DFT results

## pristine ruthenium (0001) substrate, Ta atom (bonded to 5 F, and to Ru of the surface) of intact adsorbed TaF5, surface coverage 0.99 nm⁻²
r2SCAN on r2SCAN+rVV10 geometries results
Bader charge of Ta (ground state): 2.80 e
Bader charge of Ta (with the core hole, counting its charge): 2.42 e
adsorbate's gain of Bader electrons with the core hole (which overstates the charge transfer): 1.11

## clean RuAl(110), Ta atom (bonded to 5 Cl, and to Al of the surface) of intact adsorbed TaCl5, surface coverage 1.00 nm⁻²
r2SCAN on r2SCAN+rVV10 geometries results
remark: at best metastable, as a reacted form is lower
Bader charge of Ta (ground state): 1.86 e
Bader charge of Ta (with the core hole, counting its charge): 1.30 e
adsorbate's gain of Bader electrons with the core hole (which overstates the charge transfer): 1.27

## distorted, bare (100) slab of cubic TaN, surface Ta atom (bonded to 5 N, and to Cl of the adsorbate; 0.6 Å below the adsorbate-free surface's top heavy atom) beside reacted Cl2 (split into 2 × Cl (on Ta)), surface coverage 0.65 nm⁻²
r2SCAN on r2SCAN+rVV10 geometries results
remark: the thin slab distorts; the surface is metastable, as it has a lower form; other products may be lower
Bader charge of Ta (ground state): 1.83 e
Bader charge of Ta (with the core hole, counting its charge): 1.31 e

## bare Ta(110), surface Ta atom (bonded to H and 10 Ta; level with the adsorbate-free surface's top heavy atom; one of 2 alike) beside reacted HCl (split into Cl (on Ta) and H (on Ta)), coverage 0.81 per nm²
r2SCAN on r2SCAN+rVV10 geometries results
remark: other products may be lower
Bader charge of Ta (ground state): 0.09 e
Bader charge of Ta (with the core hole, counting its charge): -0.61 e
range of the initial-state Ta 4f7/2 shifts over the like atoms (highest less lowest): 0.13 eV

## one Ta atom on free-standing monolayer 1H-TaS2 with one Ta vacancy, where it lands
rev-vdW-DF2 results
Bader charge of Ta: 1.77 e
Hirshfeld moment of Ta: 0.00 μB
net spin moment: 0 μB
shortest Ta-S distance: 2.47 Å
shortest Ta-Ta distance: 3.34 Å

## single Ta atom on freestanding 1T-HfS2 monolayer with two S vacancies at nearest sites on opposite faces, as adsorbed
r2SCAN+rVV10 results
Bader charge of Ta: 0.12 e
shortest Ta-S distance: 2.39 Å
shortest Ta-Hf distance: 2.79 Å

## single Ta atom on freestanding 1T-HfSe2 monolayer with two Se vacancies at nearest sites on opposite faces, as adsorbed
r2SCAN+rVV10 results
Bader charge of Ta: 0.00 e
shortest Ta-Se distance: 2.53 Å
shortest Ta-Hf distance: 2.79 Å

## m-HfO2(001) between two TaN(001) contacts, Ta atom (bonded to 4 N at 2.13 to 2.33 Å and 1 Ta at 3.09 Å; 2.2 Å into the electrode from the electrode's outer plane) in a stack
r²SCAN results
remark: one small model of the interface; the stack has a lower, rebuilt form
Bader charge of Ta (ground state): 1.41 e

## Ta single atom on suspended monolayer h-BN with a single V_B defect, as adsorbed
r2SCAN+rVV10 results
Bader charge of Ta: 1.60 e
Hirshfeld moment of Ta: 1.71 μB
net spin moment: 2 μB
shortest Ta-N distance: 1.94 Å